* cesium lithium chloride CsLi2Cl3 (Cmcm), gap: G0W0: the Bethe-Salpeter equation (on r2SCAN's bands) Bethe-Salpeter binding energy E_b of the first singlet exciton 1.073 eV, energy of the first bright exciton relative to the lowest singlet exciton 10 meV, energy difference ΔE between the first non-dark singlet state and the lowest singlet state 10 meV, total oscillator strength of the first bright excitonic transition 4.00 per nm³, polarization-maximized oscillator strength of the lowest bright excitonic transition 12.0 per nm³, ΔE_ST 283.0 meV
* SrIF (P4/nmm): the Bethe-Salpeter equation (on r2SCAN's bands) Bethe-Salpeter binding energy E_b of the first singlet exciton 0.642 eV, energy of the first bright exciton relative to the lowest singlet exciton 177 meV, total oscillator strength of the first bright excitonic transition 7.25 per nm³, polarization-maximized oscillator strength of the lowest bright excitonic transition 10.9 per nm³, ΔE_ST 182.2 meV
* Rb2GeS3 (C2/m): the Bethe-Salpeter equation (on r2SCAN's bands) Bethe-Salpeter binding energy E_b of the first singlet exciton 1.228 eV, energy of the first bright exciton relative to the lowest singlet exciton 675 meV, total oscillator strength of the first bright excitonic transition 0.32 per nm³, polarization-maximized oscillator strength of the lowest bright excitonic transition 1.0 per nm³, ΔE_ST 213.8 meV
* H6Si5O2F4 (P1): the Bethe-Salpeter equation (on r2SCAN's bands) Bethe-Salpeter binding energy E_b of the first singlet exciton 1.628 eV, energy of the first bright exciton relative to the lowest singlet exciton 0.000 meV, energy difference ΔE between the first non-dark singlet state and the lowest singlet state 0.000 meV, total oscillator strength of the first bright excitonic transition 4.37 per nm³, polarization-maximized oscillator strength of the lowest bright excitonic transition 13.1 per nm³, ΔE_ST 498.9 meV